Simulation summary

B3 beryllium selenide, selenium-site antimony, 1 of 27 replaced by SCAN (remark: doubtful) -> M_tot per cell 1 μB
ScZnInO4 in R3m, neutral Zn vacancy, 28-atom cell by r²SCAN -> M_tot per cell 2 μB, largest single-site spin moment (m_max) 0.522 μB
ScAl3O6 in Cm, neutral Al vacancy (site 2 of 3), 30-atom cell by PBEsol -> M_tot per cell 3 μB, largest single-site spin moment (m_max) 0.505 μB
trigonal magnesium germanium nitride (MgGeN2) in P3m1, trigonal, neutral germanium antisite on the magnesium site, 36 atoms per supercell by r2SCAN+D3(BJ) (remark: doubtful) -> M_tot per cell 0.001 μB
Mg3ZnO4 in C2/m, Cu substituting for Zn, 1 in 4 by PBEsol -> M_tot per cell 1 μB, largest single-site spin moment (m_max) 0.592 μB
spinel magnesium indium oxide, neutral magnesium vacancy, 28 atoms per supercell by WC -> M_tot per cell 2 μB, largest single-site spin moment (m_max) 0.467 μB
orthorhombic GeO4Si in C2221, orthorhombic, silicon-site indium, 1 of 4 replaced by r2SCAN+D3(BJ) -> M_tot per cell 1 μB, largest single-site spin moment (m_max) 0.182 μB
hexagonal Mo3Se8W in P-6m2, hexagonal, molybdenum-site niobium (site 1 of 2), 1 of 9 replaced by r2SCAN+D3(BJ) (remark: doubtful: the moment doesn't fit the electron count, so bands are partly filled on this k-mesh) -> M_tot per cell 0.549 μB, largest single-site spin moment (m_max) 0.143 μB
cubic Co2Hf in Fd-3m, cubic, neutral hydrogen in an interstitial position, 24 atoms per supercell by PBEsol (remark: doubtful) -> M_tot per cell 4.84 μB
Cd5S4Se in Cm, Mn substituting for Cd (site 3 of 5), 1 in 15 by WC -> M_tot per cell 5 μB, largest single-site spin moment (m_max) 4.317 μB
monoclinic Al3InN4 in Cm, monoclinic, neutral aluminum vacancy (site 1 of 3), 32 atoms per supercell by PBE (remark: doubtful: the moment doesn't fit the electron count, so bands are partly filled on this k-mesh) -> M_tot per cell 2.07 μB, largest single-site spin moment (m_max) 0.630 μB
orthorhombic BaGeHgSe4 in Ama2, orthorhombic, germanium-site boron, 1 of 4 replaced by PBE -> M_tot per cell 1 μB, largest single-site spin moment (m_max) 0.263 μB
monoclinic Ba2InTe5Y in P21, monoclinic, neutral barium vacancy (site 2 of 2), 36 atoms per supercell by PBE (remark: doubtful: the moment doesn't fit the electron count, so bands are partly filled on this k-mesh) -> M_tot per cell 0.809 μB, largest single-site spin moment (m_max) 0.195 μB
OsSi in R3, neutral Si vacancy (4-fold site), under +1% of biaxial strain in the (111) plane, 32-atom cell by PBEsol0 (remark: doubtful) -> M_tot per cell 0.250 μB, largest single-site spin moment (m_max) 0.129 μB
Mg2CdHgTe4 in Pm, neutral Mg vacancy (site 2 of 2), 32-atom cell by r²SCAN (remark: doubtful: the moment doesn't fit the electron count, so bands are partly filled on this k-mesh) -> M_tot per cell 1.245 μB, largest single-site spin moment (m_max) 0.120 μB
orthorhombic cesium triiodide (CsI3) in Pnma, orthorhombic, cesium-site barium, with 25% barium by r2SCAN+rVV10 -> M_tot per cell 1 μB, largest single-site spin moment (m_max) 0.348 μB
monoclinic Ge2N4Si in P21/m, monoclinic, neutral germanium vacancy (site 2 of 2), 28 atoms per supercell by PBEsol -> M_tot per cell 4 μB, largest single-site spin moment (m_max) 0.593 μB
KTaO3 in Pm-3m, neutral Ta vacancy, 35-atom cell by RPBE -> M_tot per cell 5 μB, largest single-site spin moment (m_max) 0.492 μB
LiBiO3 in R-3c, N substituting for O, 16.7% N by PBE -> M_tot per cell 1 μB, largest single-site spin moment (m_max) 0.639 μB
trigonal Cd3S4Se2Zn3 in P3m1, trigonal, neutral cadmium vacancy (site 3 of 3), 36 atoms per supercell by TASK (remark: doubtful) -> M_tot per cell 0.221 μB, largest single-site spin moment (m_max) 0.047 μB
rhombohedral InN2Sc in R-3m, rhombohedral, nitrogen-site carbon (next to 6 In), with 6.25% carbon by AM05 (remark: doubtful) -> M_tot per cell 0.001 μB, largest single-site spin moment (m_max) 0.001 μB
rhombohedral B2O6PbSi in R-3, rhombohedral, lead-site indium, 1 of 4 replaced by PBE -> M_tot per cell 0.998 μB, largest single-site spin moment (m_max) 0.439 μB
WMoS4 in P-3m1, neutral Mo interstitial, 48-atom cell by HSE06 (remark: doubtful) -> M_tot per cell 0.500 μB, largest single-site spin moment (m_max) 0.102 μB
LiNbO3-type magnesium metasilicate, neutral magnesium vacancy, 40 atoms per supercell by r²SCAN -> M_tot per cell 2 μB, largest single-site spin moment (m_max) 0.270 μB